DFT results

Task: estimate the DFT-HSE06 result for CsRbSn2O3 (space group R-3m) (+1.2% shear strain between [1-100] and [0001]).
Answer: computed smallest direct gap 1.829 eV, directional harmonic mean hole mass ⟨1/m_h*⟩⁻¹ 0.272 m0, strain energy 0.151 meV atom⁻¹ and shearing stress (τ) 0.162 GPa

Task: estimate the DFT-HSE06 result for Ti6Tl2O (space group Fm-3m).
Answer: computed VBM–CBM gap 0.20 eV

Q: What does optB86b-vdW give for Cu3Li (space group Pm-3m)?
A: The density of states N(E) averaged over approximately E_F ± 0.2 eV is 0.323 states/eV per atom, the shear modulus (VRH average) is 39.03 GPa, the Young's modulus (Voigt–Reuss–Hill average) is 103.5 GPa, the elastic tensor component C11 is 124.7 GPa, the elastic tensor component C12 is 86.36 GPa and the elastic tensor component C44 is 62.57 GPa.

Q: What does DFT-r2SCAN give for SnInO4 (space group I-4m2) (-1.2% biaxial strain in the (110) plane)?
A: The density of states N(E) averaged over approximately E_F ± 0.2 eV is 1.091 states/eV per atom, the strain energy is 1.333 meV atom⁻¹ and the average in-plane normal stress (+ tensile, − compressive) is -1.164 GPa.

Task: estimate the DFT-PBEsol result for Al5PtPd2 (space group I4/mmm).
Answer: density of states N(E) averaged over approximately E_F ± 0.2 eV 0.218 states/eV per atom, shear modulus (VRH average) 61.42 GPa, Young's modulus (Voigt–Reuss–Hill average) 162.3 GPa, elastic tensor component C11 231.0 GPa, elastic tensor component C12 114.3 GPa and elastic tensor component C13 122.6 GPa

Q: What does DFT-HSE06 give for Ba3Nb2TiO9 (space group P-3m1) (at 20 GPa)?
A: The density of states N(E) averaged over approximately E_F ± 0.4 eV is 0.182 states/eV per atom.

Task: estimate the DFT-HSE06 result for La2Fe17 (space group R-3m).
Answer: magnetic moment per atom 2.36 μB/atom

Q: What does DFT-PBEsol give for V3WSi2C6 (space group P3m1) (P3m1 order with 0% unlike pairs)?
A: The lattice parameter along the a axis is 3.110 Å, the lattice constant c is 16.02 Å, the density is 5.754 g/cc and the average nearest-neighbour interatomic distance is 1.913 Å.